When interstitial Cl in Hf2TiC3 (P-3m1) is calculated with r²SCAN, the change in total cell magnetisation on addition of one chlorine atom is 0.00 Bohr magnetons.

When interstitial Cl in ScTaN2 (P63/mmc) is calculated with r²SCAN, the change in total cell magnetisation on addition of one chlorine atom is 0.00 Bohr magnetons.

We ran r²SCAN on Clᵢ in monoclinic C4 O3 Zr8 (C2/m) and found that its change in total cell magnetisation on addition of one chlorine atom is 0.00 Bohr magnetons.

When Clᵢ in cubic N3 Sc3 Zr1 (I-43m) is calculated with r²SCAN, the change in total cell magnetisation on addition of one chlorine atom is 0.00 Bohr magnetons.